| Compound | Theory | Magnitude of the Sc quadrupole coupling constant [MHz] | Highest nuclear quadrupole resonance frequency of scandium [MHz] |
|---|---|---|---|
| weberite Na2MgScF7 | r2SCAN | 18.3 | 3.86 |